Calculations on Cr2 O12 Si5 [No. 22] with r2SCAN+U yield a site magnetic moment (max.) of 2.87 μ_B, a μ<sub>0M</sub> of 0.00 T and a min(E<sub>non</sub>-FM) − E<sub>FM</sub> of -254 meV per magnetic atom.

With r2SCAN+U, we obtain for MnFeF6 [C2/c] a site magnetic moment (max.) of 4.08 μ_B and a min(E<sub>non</sub>-FM) − E<sub>FM</sub> of -51.5 meV per magnetic atom.

With DFT-r2SCAN, we obtain for As1 Co2 Ge1 [No. 187] (remark: the magnetic order is undecided) a magnetic moment of 0.00 μB/atom.

With DFT-r2SCAN, we obtain for Fe5 Pt2 [No. 166] a B<sub>0</sub> of 197 GPa.

Calculations on RbTiTe2 [R-3m] (double counting: fixed, bands: pbesol, kelvin: 600) with PBEsol+DMFT at 600 K with a fixed double counting yield a magnetic-ion contribution to the states at the poorer edge of the DMFT gap (0 if there is no gap or a wide band sets it) of 0.00 %.

Calculations on Sb2SiTe5 [R-3m] with r2SCAN+rVV10 yield a D<sub>calc</sub> of 6.24 g/cm3, a decomposition energy ΔE<sub>d</sub> (compound minus competing phases) of 104 meV/atom, a crystal binding energy relative to isolated atoms of 2.89 eV atom⁻¹ and a density of states at the Fermi energy of 0.26 per eV per atom.

Calculations on Al1 N9 [No. 148] with DFT-r2SCAN yield a D<sub>calc</sub> of 1.26 g/cm3, a decomposition energy ΔE<sub>d</sub> (compound minus competing phases) of 569 meV/atom and a crystal binding energy relative to isolated atoms of 4.44 eV atom⁻¹.

Calculations on Sr3VO5 [Pcca] with r2SCAN+U yield a calculated band-gap energy of 0.08 eV.

Calculations on V4Pd5Cu [P4/m] with DFT-PBEsol yield a V/N of 13.5 A^3/atom.

Calculations on Ga1 Se2 Tl1 [No. 92] with r2SCAN+rVV10 yield a B<sub>0</sub> of 34 GPa.

Calculations on Mn1 O3 [No. 221] with DFT-r2SCAN yield a site magnetic moment (max.) of 1.42 μ_B, a μ<sub>0M</sub> of 0.00 T, a modulus of the electron spin polarization P(E<sub>F</sub>) of 0.00 % and a min(E<sub>non</sub>-FM) − E<sub>FM</sub> of -79 meV per magnetic atom.

Calculations on Ti9Co8Sn3C6 [P4/mmm] (double counting: fixed, bands: pbesol, kelvin: 600) with PBEsol+DMFT at 600 K with a fixed double counting, paramagnetic yield an energy gap from paramagnetic DMFT of 0.0 eV, a DMFT quasiparticle mass enhancement m*/m<sub>b</sub> of 1.83, a coefficient of the T-linear electronic heat capacity per formula unit in DMFT of 110.8 mJ/(mol K²), a maximum persistent local moment μ<sub>loc</sub> (one Cartesian component, paramagnetic DMFT) of 0.48 μ_B and a maximum instantaneous local moment along a single axis (DMFT) of 1.60 μ_B.

With HSE06, with r2SCAN's spin-orbit correction, we obtain for Cd1 Ge2 Mg1 P4 [No. 7] a calculated band-gap energy (E<sub>g</sub>) in the PV cell of 2.02 eV.

With DFT-HSE06, we obtain for O4 Os1 Y1 [No. 4] a formation energy from the elements of -2.16 eV atom⁻¹.

With DFT-r2SCAN, we obtain for B2 Mg4 Sn1 [No. 38] a V/N of 16.7 A^3/atom.

Calculations on Ge1 O6 Y2 Zn1 [No. 9] with DFT-r2SCAN yield a magnetic moment of 0.00 μB/atom.

Calculations on Cs5 Ge1 H3 N2 O3 [No. 1] (gap: HSE06, wavelength: 589, thickness: 500) with r2SCAN with independent particles and HSE06's gap yield a polarization-dependent absorption edge shift of 0.64 eV, an abs. coeff. (589 nm) of 0.00 per μm, a maximum theoretical power conversion efficiency (PCE) of a solar absorber layer 500 nm thick of 0.3 %, an ε<sub>∞</sub> (IPA) of 3.16 and an Abbe number V<sub>d</sub> of 27.4.

With DFT-r2SCAN, we obtain for Eu1 Pt1 Te5 Ti1 [No. 12] (remark: the magnetic order is undecided) a site magnetic moment (max.) of 6.79 μ_B, a μ<sub>0M</sub> of 0.32 T, a modulus of the electron spin polarization P(E<sub>F</sub>) of 68 % and a min(E<sub>non</sub>-FM) − E<sub>FM</sub> of 0.0 meV per magnetic atom.

Calculations on As1 Be1 P1 Sn1 [No. 9] with DFT-r2SCAN yield a D<sub>calc</sub> of 4.61 g/cm3, a decomposition energy ΔE<sub>d</sub> (compound minus competing phases) of 5 meV/atom and a crystal binding energy relative to isolated atoms of 3.60 eV atom⁻¹.

Calculations on O2 Pd1 Ti1 [No. 11] with r2SCAN+U yield a formation energy from the elements of -2.40 eV atom⁻¹.

Calculations on La2 Pd1 S5 [No. 62] with r2SCAN+rVV10 yield a D<sub>calc</sub> of 5.05 g/cm3, a decomposition energy ΔE<sub>d</sub> (compound minus competing phases) of 179 meV/atom and a crystal binding energy relative to isolated atoms of 5.11 eV atom⁻¹.

With DFT-r2SCAN, we obtain for Co2 Ga1 Mg1 [No. 225] a D<sub>calc</sub> of 6.84 g/cm3, a decomposition energy ΔE<sub>d</sub> (compound minus competing phases) of 148 meV/atom, a crystal binding energy relative to isolated atoms of 3.51 eV atom⁻¹ and a density of states at the Fermi energy of 0.44 per eV per atom.

With DFT-r2SCAN, we obtain for Au1 Se2 Tl1 [No. 127] a D<sub>calc</sub> of 8.36 g/cm3, a crystal binding energy relative to isolated atoms of 2.91 eV atom⁻¹ and a density of states at the Fermi energy of 0.038 per eV per atom.

With DFT-r2SCAN, we obtain for La1 Pd2 Ti4 [No. 129] a formation energy from the elements of -0.29 eV atom⁻¹.